Simulation summary

According to HISS, V_O near the a-ZrO2/a-Al2O3 interface (a-Al2O3 side, 0.0 Å from interface 1, local coordination 2 Al + 1 Zr) (remark: one site in one model; not converged with the cell's size; an unsure charge correction; a lower structure may be missing; the same calculation in HSE06 missed its lab check) has a transition level above valence band of amorphous ZrO2 (+2/+1) of 5.19 eV.